Computed values

With r2SCAN+rVV10, we obtain for pyridine adsorbed on GaN(0001), with NH2 on three in four of the top Ga atoms and NH3 on the rest (molecular adsorption, coverage 0.95 nm⁻²) (remark: the slab has an unscreened polarization field) a deformation energy of the surface of 0.01 eV, a deformation energy of the adsorbate of 0.00 eV, an interaction energy of the deformed adsorbate and surface of -0.53 eV and a nonlocal dispersion term of the adsorption energy of -0.30 eV.
Calculations on Si2Cl6 adsorbate on the clean (110) face of rutile-structured TiO2 (molecular adsorption, coverage 0.87 nm⁻²) with r2SCAN+rVV10 (remark: at best metastable, as a reacted form is lower in r2SCAN+rVV10) yield a deformation energy of the surface of 0.04 eV, a deformation energy of the adsorbate of 0.03 eV, an interaction energy of the deformed adsorbate and surface of -0.87 eV and a nonlocal dispersion term of the adsorption energy of -0.49 eV.
Calculations on H2S on the siloxane-terminated α-quartz SiO2(0001) surface (molecular adsorption, coverage 0.70 nm⁻²) with r2SCAN+rVV10 yield a deformation energy of the surface of 0.00 eV, a deformation energy of the adsorbate of 0.00 eV, an interaction energy of the deformed adsorbate and surface of -0.18 eV, a nonlocal dispersion term of the adsorption energy of -0.10 eV, a zero-point energy change on adsorption of 0.04 eV and a highest harmonic wavenumber of the adsorbate of 2716 cm-1.
With r2SCAN+rVV10, we obtain for H atom adsorbed on an otherwise clean α-Al2O3(0001) slab (coverage of 0.73 × 10¹⁴ cm⁻²) a deformation energy of the surface of 2.18 eV, an interaction energy of the deformed adsorbate and surface of -3.38 eV, a nonlocal dispersion term of the adsorption energy of -0.04 eV, a zero-point energy change on adsorption of 0.33 eV and a highest harmonic wavenumber of the adsorbate of 3576 cm-1.
With r2SCAN+rVV10, we obtain for SiMe4 adsorbed on bare Ru(0001) (coverage 0.99 per nm², intact) a deformation energy of the surface of 0.05 eV, a deformation energy of the adsorbate of 0.10 eV, an interaction energy of the deformed adsorbate and surface of -0.77 eV and a nonlocal dispersion term of the adsorption energy of -0.48 eV.
Calculations on NH2 adsorbed on bare InP(110) (coverage 0.68 per nm², intact) with r2SCAN+rVV10 yield a deformation energy of the surface of 1.10 eV, a deformation energy of the adsorbate of 0.03 eV, an interaction energy of the deformed adsorbate and surface of -2.82 eV, a nonlocal dispersion term of the adsorption energy of -0.09 eV, a zero-point energy change on adsorption of 0.18 eV and a highest harmonic wavenumber of the adsorbate of 3571 cm-1.
Calculations on ZnEt2 adsorbed on fluorinated monoclinic HfO2(-111), with 18.3 F per nm² (molecular adsorption, coverage 0.76 nm⁻²) with r2SCAN+rVV10 (remark: the surface is metastable, as it has a lower form; a bond of the surface opens) yield a deformation energy of the surface of 0.30 eV, a deformation energy of the adsorbate of 0.06 eV, an interaction energy of the deformed adsorbate and surface of -1.02 eV and a nonlocal dispersion term of the adsorption energy of -0.45 eV.
With r2SCAN+rVV10, we obtain for tricarbonyl(2,3-dimethylbutadiene)ruthenium adsorbed on bare TiN(100) (coverage 0.86 per nm², intact) a deformation energy of the surface of 1.55 eV, a deformation energy of the adsorbate of 1.60 eV, an interaction energy of the deformed adsorbate and surface of -4.93 eV and a nonlocal dispersion term of the adsorption energy of -0.81 eV.
Calculations on the MoOCl4 adsorption complex on Si0.5Ge0.5(100)-(2x1) at an hydrogen coverage of one atom per dimer atom (molecular adsorption, coverage 0.82 nm⁻²) with r2SCAN+rVV10 (remark: the gap nearly closes, so it's sensitive to the cell and method; one random arrangement of the alloy) yield a deformation energy of the surface of 0.06 eV, a deformation energy of the adsorbate of 0.08 eV, an interaction energy of the deformed adsorbate and surface of -1.02 eV, a nonlocal dispersion term of the adsorption energy of -0.42 eV, a zero-point energy change on adsorption of 0.00 eV and a highest harmonic wavenumber of the adsorbate of 1049 cm-1.
Calculations on HCl at the mono-F-terminated Si(111) surface, one F per topmost Si (molecular adsorption, coverage 0.87 nm⁻²) with r2SCAN+rVV10 (remark: an idealized termination) yield a deformation energy of the surface of 0.00 eV, a deformation energy of the adsorbate of 0.00 eV, an interaction energy of the deformed adsorbate and surface of -0.11 eV, a nonlocal dispersion term of the adsorption energy of -0.07 eV, a zero-point energy change on adsorption of 0.02 eV and a highest harmonic wavenumber of the adsorbate of 2957 cm-1.
Calculations on CO on p(2×1)-O/W(110), 0.5 ML O in threefold hollows (molecular adsorption, coverage 0.88 nm⁻²) with r2SCAN+rVV10 yield a deformation energy of the surface of 0.30 eV, a deformation energy of the adsorbate of 0.06 eV, an interaction energy of the deformed adsorbate and surface of -1.85 eV, a nonlocal dispersion term of the adsorption energy of -0.19 eV, a zero-point energy change on adsorption of 0.07 eV and a highest harmonic wavenumber of the adsorbate of 1940 cm-1.
Calculations on HNEt2 adsorbed on bare Mo(110) (molecular adsorption, coverage 0.89 nm⁻²) with r2SCAN+rVV10 yield a deformation energy of the surface of 0.10 eV, a deformation energy of the adsorbate of 0.15 eV, an interaction energy of the deformed adsorbate and surface of -1.74 eV and a nonlocal dispersion term of the adsorption energy of -0.49 eV.